Calculated properties

When SrFe12O19 [P63/mmc] is calculated with RPBE (remark: the highest polar mode's), the zone-centre transverse optical phonon frequency is 574 cm-1.
When AlSb [F-43m] is calculated with BEEF-vdW, the zone-centre transverse optical phonon frequency is 303 cm-1. In experiments on it, the zone-centre TO phonon is 319 cm⁻¹ (300 K).
When cubic BaZrO3 [Pm-3m] is calculated with vdW-DF-cx (remark: the highest polar mode's), the zone-centre transverse optical phonon frequency is 511 cm-1.
We ran vdW-DF2 on zinc-blende ZnSe [F-43m] and found that its zone-centre transverse optical phonon frequency is 175 cm-1. As measured, ZnSe (F-43m) has a zone-centre TO phonon of 213 cm⁻¹.
We ran PET-OMat, harmonic, on a structure that the potential relaxed and DFT didn't on cubic BAs [F-43m] and found that its zone-centre transverse optical phonon frequency is 686 cm-1. In the lab, it shows a zone-centre TO phonon of 695 cm⁻¹ (zinc blende, Raman scattering).
When AlN [F-43m] is calculated with PBE0, the zone-centre transverse optical phonon frequency is 664 cm-1. When AlN (F-43m) is measured, the zone-centre TO phonon is 655 cm⁻¹ (zincblende).
We ran BLYP on rocksalt SrS [Fm-3m] and found that its zone-centre transverse optical phonon frequency is 161 cm-1. In the lab, it shows a zone-centre TO phonon of 194 cm⁻¹ (NaCl type).
When β-GaN is calculated with BEEF-vdW, the zone-centre transverse optical phonon frequency is 512 cm-1. In the lab, GaN (F-43m) shows a zone-centre TO phonon of 555 cm⁻¹ (zincblende, 298 K, Raman).
We ran optB88-vdW on perovskite KCoF3 [Pm-3m] (remark: the highest polar mode's) and found that its zone-centre transverse optical phonon frequency is 421 cm-1.
We ran HSE06+D3 on B1 LiH and found that its zone-centre transverse optical phonon frequency is 717 cm-1. In the lab, LiH (Fm-3m) shows a zone-centre TO phonon of 584 cm⁻¹ (table mostly at 300 K).
We ran PBE+D3 on zinc-blende GaP [F-43m] and found that its zone-centre transverse optical phonon frequency is 359 cm-1. When it is measured, the zone-centre TO phonon is 366 cm⁻¹ (zincblende, 298 K).
When NaCl-type TmTe (4f electrons in the valence) is calculated with revPBE, the zone-centre transverse optical phonon frequency is 111 cm-1. Experimentally, TmTe (Fm-3m) has a zone-centre TO phonon of 115 cm⁻¹ (IR reflectivity).
We ran BLYP on tetragonal BiOI [P4/nmm] (remark: it relaxed far from the starting structure; the highest polar mode's) and found that its zone-centre transverse optical phonon frequency is 434 cm-1.
When K4Nb6O17 [Pna21] is calculated with BLYP (remark: the highest polar mode's), the zone-centre transverse optical phonon frequency is 870 cm-1.
When monoclinic LaVO4 is calculated with PBE (remark: the highest polar mode's), the zone-centre transverse optical phonon frequency is 851 cm-1.
We ran BLYP on O3-LiCoO2 (remark: the highest polar mode's) and found that its zone-centre transverse optical phonon frequency is 521 cm-1.
We ran HSE06+D3 on rocksalt YbS and found that its zone-centre transverse optical phonon frequency is 209 cm-1. In experiments on it, the zone-centre TO phonon is 199 cm⁻¹ (IR).
When Cu3N [Pm-3m] is calculated with vdW-DF2 (remark: the highest polar mode's), the zone-centre transverse optical phonon frequency is 542 cm-1.
When 3R-LaCuO2 is calculated with B3LYP (remark: the highest polar mode's), the zone-centre transverse optical phonon frequency is 588 cm-1.
When rocksalt NiO is calculated with MS2, the zone-centre transverse optical phonon frequency is 384 cm-1. As measured, it has a zone-centre TO phonon of 400 cm⁻¹ (298 K, green NiO, infrared).
We ran revPBE+D3 on arcanite (K2SO4) (remark: the highest polar mode's) and found that its zone-centre transverse optical phonon frequency is 1113 cm-1.
When rocksalt EuS is calculated with r2SCANh, the zone-centre transverse optical phonon frequency is 179 cm-1. When EuS (Fm-3m) is measured, the zone-centre TO phonon is 178.4 cm⁻¹ (cubic, IR measurement).
We ran revPBE on scheelite LiYF4 (remark: the highest polar mode's) and found that its zone-centre transverse optical phonon frequency is 372 cm-1.
When Na2Ti3O7 [P21/m] is calculated with r2SCAN+rVV10 (remark: the highest polar mode's), the zone-centre transverse optical phonon frequency is 917 cm-1.
When perovskite KMgF3 is calculated with RPBE (remark: the highest polar mode's), the zone-centre transverse optical phonon frequency is 370 cm-1.
When zinc-blende CuCl [F-43m] is calculated with revPBE, the zone-centre transverse optical phonon frequency is 108 cm-1. In the lab, it shows a zone-centre TO phonon of 155 cm⁻¹ (zincblende, infrared lattice spectra).
We ran HSE06+D3 on ZrSnS3 [Pnma] (remark: the highest polar mode's) and found that its zone-centre transverse optical phonon frequency is 356 cm-1.
We ran r2SCAN on rock-salt SrO [Fm-3m] and found that its zone-centre transverse optical phonon frequency is 214 cm-1. When it is measured, the zone-centre TO phonon is 229 cm⁻¹.
When γ-CuBr [F-43m] is calculated with rev-vdW-DF2, the zone-centre transverse optical phonon frequency is 130 cm-1. Experimentally, it has a zone-centre TO phonon of 125 cm⁻¹ (zincblende).
We ran revTPSS on KI [Fm-3m] and found that its zone-centre transverse optical phonon frequency is 90.5 cm-1. Experimentally, KI (Fm-3m) has a zone-centre TO phonon of 101 cm⁻¹ (rock-salt, single crystal, from assignment of second-order Raman spectra).
When cubic NbC is calculated with AM05, the zone-centre transverse optical phonon frequency is 545 cm-1. Experimentally, NbC (Fm-3m) has a zone-centre TO phonon of 17 THz (zone-centre optical mode, TO and LO not distinguished).
We ran r2SCAN+rVV10 on rocksalt CaS and found that its zone-centre transverse optical phonon frequency is 235 cm-1. In the lab, it shows a zone-centre TO phonon of 229 cm⁻¹.